First-principles data

With r²SCAN, we obtain for (111) cleavage with H occupying interstitial sites on the fracture plane in iridium (Fm-3m, #225) (hydrogen sheet concentration 7.82/nm², equivalent to 1 in every 2 primitive planar cells, neutral supercell, to be split at an interlayer distance of 2.22 Å, H in the still intact crystal) (remark: estimated from the stress that remains) an elongation along the sheet normal of 0.09 Å.

Calculations on cleavage through a sheet of Y on Cu sites in the (100) plane of Cu (Fm-3m) (3.92 Y per nm² or 1 per 4 primitive cells of the plane, neutral cell, cut between atomic planes 1.79 Å apart, with Y in the crystal before cleaving) with r²SCAN (remark: estimated from the stress that remains) yield an elongation along the sheet normal of 0.50 Å.

Calculations on cleavage along a (111) plane doped with Ca at Al sites in aluminum (Fm-3m, #225) (calcium sheet concentration 3.63/nm², equivalent to 1 in every 4 primitive planar cells, neutral supercell, to be split at an interlayer distance of 2.30 Å, Ca in the still intact crystal) with r²SCAN (remark: estimated from the stress that remains) yield an elongation along the sheet normal of 0.33 Å.